Calculated properties

| compound | space group | system | method | remark | result |
|---|---|---|---|---|---|
| ZnInGaO4 | R3m | Ti on In's site, ordered model, charge +1 | DFT-PBEsol | its small supercell probably lowers the symmetry | d(Ti–O) for the 3 closest O atoms 1.95 Å; harmonic titanium–oxygen stretch constant for the 3 closest oxygen atoms 4.5 eV/Å²; 4th to 5th shortest Ti–O interatomic distance 2.07 Å; radial spring constant between titanium and the 4th to 5th closest oxygen atoms 0.5 eV/Å²; 6th shortest Ti–O interatomic distance 2.10 Å; spring constant along the line from titanium to the 6th closest oxygen atom 0.0 eV/Å² |
| corundum-type gallia | - | Ti(Ga), charge state +1 | hybrid DFT (HSE06) | - | d(Ti–O) for the 3 closest O atoms 1.87 Å; harmonic titanium–oxygen stretch constant for the 3 closest oxygen atoms 9.4 eV/Å²; 4th to 6th shortest Ti–O interatomic distance 2.07 Å; radial spring constant between titanium and the 4th to 6th closest oxygen atoms 1.8 eV/Å² |